Simulation summary

Nb2AsS10 (space group P21212, #18) (orbitals: As Nb S) was studied in r²SCAN+D4, where its S p contribution to the monolayer conduction band minimum equals 55 %.